Within r2SCAN meta-GGA, Gd2Zr2O7(22-1) surface [#9] is found to have a surface energy of 0.99 J/m2.

Sc7O8(100) surface [#225] was studied in r2SCAN meta-GGA, where its surface energy equals 1.13 J/m2.

Sc2Zr7N10(0001) surface [#194] was studied in r2SCAN meta-GGA, where its surface energy equals 0.35 J/m2.

Within r2SCAN meta-GGA, InBN2(110) surface [#122] is found to have a surface energy of 1.25 J/m2.

Within r2SCAN+rVV10, the (111) surface of Cs2SiF6 [Fm-3m] is found to have a surface energy of 0.19 J/m2.

LiCuZnSnS4(112) surface [#82] was studied in r2SCAN+rVV10 (remark: may be polar), where its surface energy equals 0.78 J/m2.

MoAlSi(110) surface [#107] was studied in r2SCAN meta-GGA, where its surface energy equals 1.88 J/m2.

LaMg2Ni9(01-12) surface [#166] was studied in r2SCAN meta-GGA, where its surface energy equals 1.82 J/m2.

BAs(10-10) surface [#186] was studied in r2SCAN meta-GGA, where its surface energy equals 1.63 J/m2.

ordered In0.625Ga0.25Al0.125As(001) surface [#119] was studied in r2SCAN meta-GGA, where its surface energy equals 0.83 J/m2.

Within r2SCAN+rVV10, 4H-InN(11-20) surface [#186] is found to have a surface energy of 1.72 J/m2.

The (110) surface of SnSbO4 [Cmmm] was studied in r2SCAN+rVV10, where its surface energy equals 0.24 J/m2.

The (10-1) surface of FeCoP2 [P21/m] (no spin) was studied in r2SCAN meta-GGA, where its surface energy equals 1.84 J/m2.

Cd16Be3PdS20(101) surface [#82] was studied in r2SCAN meta-GGA (remark: may be polar), where its surface energy equals 0.62 J/m2.

Within r2SCAN meta-GGA, ScHfGe(001) surface [#139] is found to have a surface energy of 1.03 J/m2.

Within r2SCAN meta-GGA, beta-ZrSi(010) surface [#63] is found to have a surface energy of 2.13 J/m2.

Cu2FeS3(010) surface [#9] was studied in r2SCAN meta-GGA, where its surface energy equals 0.57 J/m2.

GeSe2(013) surface [#24] was studied in r2SCAN+rVV10, where its surface energy equals 0.45 J/m2.

The (10-12) surface of KVTeO6 [P-31c] was studied in r2SCAN meta-GGA, where its surface energy equals 0.43 J/m2.

Within r2SCAN meta-GGA, SrLaScHfO6(010) surface [#7] is found to have a surface energy of 1.30 J/m2.

La2BeB7(211) surface [#100] was studied in r2SCAN meta-GGA, where its surface energy equals 1.67 J/m2.

The (001) surface of K5Ir8B8 [I4/mmm] was studied in r2SCAN+rVV10, where its surface energy equals 0.22 J/m2.

HfNi4As2(111) surface [#136] (spin-restricted) was studied in r2SCAN meta-GGA, where its surface energy equals 1.58 J/m2.

ordered IrTe1.5S0.5(0001) surface [#186] was studied in r2SCAN+rVV10, where its surface energy equals 0.26 J/m2.

Ba2Au2Ge(010) surface [#63] was studied in r2SCAN meta-GGA, where its surface energy equals 0.28 J/m2.

Within r2SCAN+U+rVV10, the (100) surface of Cu3O2(O2) [#2] (remark: may be polar) is found to have a surface energy of 1.20 J/m2.

Within r2SCAN meta-GGA, the (10-1) surface of Mg12Sb6ON17 [P1] (remark: may be polar) is found to have a surface energy of 1.39 J/m2.

Tl2ThTe3(001) surface [#12] (same orientation, cut at a different position) was studied in r2SCAN meta-GGA (remark: may be polar), where its surface energy equals 0.51 J/m2.

Within r2SCAN meta-GGA, the (10-13) surface of Zr4CuAl7 [P-3m1] is found to have a surface energy of 1.81 J/m2.

Na5WSbSe8(210) surface [#81] was studied in r2SCAN+rVV10, where its surface energy equals 0.63 J/m2.

Within r2SCAN meta-GGA, ordered W0.5Mo0.5O3(100) surface [#215] (remark: may be polar) is found to have a surface energy of 1.62 J/m2.

Hf2Bi2N(0001) surface [#166] was studied in vdW-DF-cx, where its surface energy equals 0.22 J/m2.